crystal & space group & method & result \\
\hline
C$_{14}$H$_{11}$BrClNO & P-1 & r²SCAN+rVV10 & magnitude of the N quadrupole coupling constant 3.83 MHz; highest nuclear quadrupole resonance frequency of nitrogen 2.92 MHz; Br-site V$_{zz}$ 75.9 ×10²¹ V/m²; Br quadrupolar asymmetry parameter η$_Q$ 0.13; magnitude of the Br quadrupole coupling constant 566 MHz; highest nuclear quadrupole resonance frequency of bromine 284 MHz \\
Ti$_3$MoPd & Cmcm & r2SCAN & magnitude of the Pd quadrupole coupling constant 43.8 MHz; highest nuclear quadrupole resonance frequency of palladium 13.0 MHz \\